Calculated properties

r²SCAN predicts that KNa3S2O8 (P-3) has a magnetic moment of 0.0 μB per atom.

r²SCAN gives LaRuGeH (P4/nmm) a magnetic moment of 0.0 μB per atom.

r²SCAN gives LiIn (Fd-3m) a magnetic moment of 0.0 μB per atom.

r²SCAN gives GaMg2 (P-62m) a magnetic moment of 0.0 μB per atom.

r2SCAN+rVV10 gives NaCuHfS3 (Cmcm) a magnetic moment of 0.0 μB per atom.

HSE06 gives Ga2Se3 (C2/m) a magnetic moment of 0.0 μB per atom.

r2SCAN+rVV10 gives TaNa7As4 (Pmn21) a magnetic moment of 0.0 μB per atom.

r²SCAN gives FeScC2 (P4/nmm) a magnetic moment of 0.0 μB per atom.

r2SCAN+rVV10 predicts that PbCa3 (Pm-3m) has a magnetic moment of 0.0 μB per atom.

r2SCAN+rVV10 gives LaAu3 (P63/mmc) a magnetic moment of 0.0 μB per atom.

optB86b-vdW predicts that Li4Bi2Te (Fmmm) has a magnetic moment of 0.0 μB per atom.

r²SCAN predicts that GaKO2 (Pna21) has a magnetic moment of 0.0 μB per atom.

r²SCAN predicts that SrPbO3 (Cmcm) has a magnetic moment of 0.0 μB per atom.

r2SCAN+rVV10 predicts that Bi2Pd2Cs (I4/mmm) has a magnetic moment of 0.0 μB per atom.

r2SCAN+rVV10 predicts that CuInSnSe4 (I-4) has a magnetic moment of 0.0 μB per atom.

r2SCAN+D4 gives TiNF (P4/nmm) a magnetic moment of 0.0 μB per atom.

r²SCAN predicts that W18BeAl2Si3 (Pmmm) has a magnetic moment of 0.0 μB per atom.

r2SCAN+rVV10 predicts that CrPTe3 (C2/m) has a magnetic moment of 0.6 μB per atom.

r²SCAN predicts that AlLiS2 (Pna21) has a magnetic moment of 0.0 μB per atom.

r2SCAN+rVV10 gives CdPbSe2 (R-3m) a magnetic moment of 0.0 μB per atom.

r2SCAN+rVV10 predicts that Sm3LiSiS7 (P63) (remark: 4f moments left out) has a magnetic moment of 0.0 μB per atom.

HSE06 predicts that CrVO4-type AlPO4 has a magnetic moment of 0.0 μB per atom.

r2SCAN+rVV10 predicts that MoPoTe2 (Pmm2) has a magnetic moment of 0.0 μB per atom.

r²SCAN predicts that MoCaO3 (Imma) has a magnetic moment of 0.0 μB per atom.